- trigonal MoNbN2 in P321: DFT (PBE) atomic volume 11.3 A^3/atom